DFT results

r2SCAN+rVV10 run on Mg_4 cluster supported on a MoTe2 monolayer, lowest flat-lying form finished: closest Mg···Mg contact within the cluster = 3.08 Å, d_min(Te_surf) = 3.09 Å, q_B(cluster) = 1.98 e, net Hirshfeld spin moment of the cluster = 0.0 μB, cluster adhesion energy referenced to the unrelaxed gas-phase cluster in its supported shape (positive means bound) = 2.11 eV
r2SCAN+rVV10 run on Mg_3/β-Si3N4(10-10) with surface NH2 and NH densities of 4.5 and 4.5 nm⁻², respectively, lowest flat-lying form (remark: the flat form isn't level) finished: closest Mg···Mg contact within the cluster = 3.04 Å, d_min(N_surf) = 2.16 Å, q_B(cluster) = 0.32 e, net Hirshfeld spin moment of the cluster = 0.1 μB, cluster adhesion energy referenced to the unrelaxed gas-phase cluster in its supported shape (positive means bound) = 1.61 eV
r2SCAN+rVV10 run on 3-atom magnesium nucleus on the clean NiAl(110) surface, lowest heaped or upright form finished: closest Mg···Mg contact within the cluster = 2.94 Å, d_min(Ni_surf) = 2.56 Å, q_B(cluster) = 2.03 e, net Hirshfeld spin moment of the cluster = 0.6 μB, cluster adhesion energy referenced to the unrelaxed gas-phase cluster in its supported shape (positive means bound) = 4.78 eV
r2SCAN+rVV10 run on 6-atom magnesium nucleus on the clean ZrN(100) surface, lowest flat-lying form finished: closest Mg···Mg contact within the cluster = 3.15 Å, d_min(N_surf) = 2.22 Å, net Hirshfeld spin moment of the cluster = 0.0 μB, cluster adhesion energy referenced to the unrelaxed gas-phase cluster in its supported shape (positive means bound) = 9.63 eV
r2SCAN+rVV10 run on Mg ad-cluster of 5 atoms on Ta(110), lowest flat-lying form finished: closest Mg···Mg contact within the cluster = 3.10 Å, d_min(Ta_surf) = 2.87 Å, q_B(cluster) = 4.64 e, net Hirshfeld spin moment of the cluster = 0.0 μB, cluster adhesion energy referenced to the unrelaxed gas-phase cluster in its supported shape (positive means bound) = 10.24 eV